DFT results

r²SCAN predicts that orthorhombic P1 Ru1 Y1 (Pnma) has a DOS(E<sub>F</sub>) of 0.38 per eV per atom.